Simulation summary

WC-type niobium mononitride in P-6m2, ruthenium incorporated on the niobium sublattice (Ru_{Nb}), 1 out of 18 / SOGGA / density of states N(E) averaged over approximately E_F ± 0.4 eV 0.181 states/eV per atom
rhombohedral K3Au3As2 in R-3m / hybrid DFT (HSE06) / G_Hill 8.82 GPa / VRH-averaged elastic modulus E 23.51 GPa / C11 35.39 GPa / C12 11.12 GPa / C13 18.27 GPa / C33 51.14 GPa
tetragonal ordered Hf0.5Zr0.5Si0.5Ge0.5O4 in I-4m2 / DFT (PBEsol) / C33 463.7 GPa / C44 94.57 GPa / maximum zone-centre vibrational frequency of the computational cell 967.1 cm-1 / alloy formation enthalpy from the I-4m2 parent compounds Hf2SiGeO8 and Zr2SiGeO8 0.268 meV per atom / ν (Hill average) 0.308 / speed of sound (longitudinal, polycrystalline) 7.508 km/s
tetragonal NbRhPtPd in I-4m2, neutral niobium antisite on the palladium site (Nb_{Pd}), 32-atom supercell / AM05 / density of states N(E) averaged over approximately E_F ± 0.4 eV 0.650 states/eV per atom
monoclinic Cu2HfSe3 in P2_1/m, 2D sheet, 1 layer thick / HSE06+D3(BJ) / E_vac − E_CBM 4.2 eV
HfMoN2 in Pnma, (010) surface, 4.5 Å film / DFT (r2SCAN) / calculated band gap 0.0 eV
triclinic Zr2Ni2P3 in P-1, gold incorporated on the nickel sublattice (Au_{Ni}) (site 1 of 2), 1 out of 8 / HSE12s / density of states N(E) averaged over approximately E_F ± 0.4 eV 0.295 states/eV per atom
La2BiTe in R-3m, (11-20) surface, 6.9 Å film / r²SCAN+D4 / density of states N(E) averaged over approximately E_F ± 0.2 eV 0.455 states/eV per atom
cubic zinc peroxide (ZnO2) in Pa-3, cadmium incorporated on the zinc sublattice (Cd_{Zn}), 1 out of 16 / r²SCAN+D4 / energy of substitution 1.0 eV
orthorhombic CaSn2Bi2 in Cmcm / DFT (r2SCAN) / cell parameter a 4.705 Å / lattice parameter b 27.30 Å / lattice parameter c 4.648 Å
(001)-oriented orthorhombic ZrNb2Mo2 surface in Cmcm, 9.3 Å thick film / DFT (r2SCAN) / density of states N(E) averaged over approximately E_F ± 0.2 eV 1.131 states/eV per atom
monoclinic NbIr5 in P2/m / r²SCAN+rVV10 / density of states N(E) averaged over approximately E_F ± 0.4 eV 0.629 states/eV per atom
monoclinic Ba4AgGe in C2/c / rev-vdW-DF2 / density of states N(E) averaged over approximately E_F ± 0.4 eV 1.022 states/eV per atom
(001)-oriented monoclinic Y2PtSi surface in P2_1/m, 7.3 Å thick film / r²SCAN+SOC (remark: doubtful) / density of states N(E) averaged over approximately E_F ± 0.2 eV 0.287 states/eV per atom
WPt4 in I4/m, (110) surface, 13.2 Å film / optB86b-vdW / work function 5.3 eV
(001)-oriented monoclinic PtCu5 surface in P2/m, 18.7 Å thick film / DFT (r2SCAN) / surface energy 1.7 J/m^2